AlCu5 (P-62m, no. 189) by DFT-r2SCAN => total magnetic moment per atom 0.00 Bohr magnetons per atom
Sr3Ga2Ge4O14 (P321) by DFT-r2SCAN => total magnetic moment per atom 0.00 Bohr magnetons per atom
Nb3Os (P4/mmm) by DFT-r2SCAN => total magnetic moment per atom 0.00 Bohr magnetons per atom
TlYO (P4/nmm) by r²SCAN+rVV10 => total magnetic moment per atom 0.00 Bohr magnetons per atom